Calculations on Al₃Ga₂P₅ [Cm] with optPBE-vdW yield a theoretical smallest direct gap of 2.174 eV.

With DFT-PBEsol, we obtain for PbS₅Sr₄ [I4/mmm] a theoretical smallest direct gap of 1.308 eV.

With DFT (LDA), we obtain for Ba2ZrHfO6 [P4/mmm] a theoretical smallest direct gap of 3.406 eV.

With RS-DDH, we obtain for Na3TeO3F3 [R3] a theoretical smallest direct gap of 6.983 eV.

Calculations on AlCl₆Y [C2] with HSE06+D3 yield a theoretical smallest direct gap of 6.051 eV.

With DFT-PBEsol, we obtain for As₂Mg₂PSbSi₂ [C2] a theoretical smallest direct gap of 0.831 eV.

Calculations on Mg₃O₄Sr [Cmmm] with DD-r2SCANH yield a theoretical smallest direct gap of 6.292 eV.

Calculations on GeMg₂N₄Sn [Pmn2₁] (-1.5% uniaxial strain along [100]) with DD-RSH-CAM yield a theoretical smallest direct gap of 3.374 eV.

When unstrained Ag2GeS4Zn (tetragonal, I-42m) is measured, the band gap is 2.5 eV. Calculations on Ag₂GeS₄Zn [Pc] (on the lattice of Ag2ZnSiS4) with DFT-HSE06 yield a theoretical smallest direct gap of 2.373 eV.

Calculations on Al7P6As [R3m] with PBEsol0 yield a theoretical smallest direct gap of 3.635 eV.

Calculations on InAl4Sb5 [Cm] (on the lattice of GaAl4Sb5) with OFR2 yield a theoretical smallest direct gap of 1.475 eV.

Calculations on Mg₃Se₅Sn₂ [R3̄m] (on the lattice of Mg3Zn2Se5) with DFT-HSE06 yield a theoretical smallest direct gap of 0.838 eV.